Computed values

| formula | symmetry | theory | result |
|---|---|---|---|
| tetragonal Ra2SnO4 | I4/mmm | r²SCAN | field gradient Vzz (Ra) -3.84 ×10²¹ V/m²; field gradient's asymmetry (Ra) 0.00; field gradient Vzz (Sn) -12.3 ×10²¹ V/m²; field gradient's asymmetry (Sn) 0.00 |
| orthorhombic CsLaMnS3 | Cmcm | r2SCAN+rVV10 | mean Bader basin volume (Cs) 38.6 Å³; mean Bader basin volume (La) 21.1 Å³; mean Bader basin volume (Mn) 13.7 Å³; mean Bader basin volume (S) 35.0 Å³ |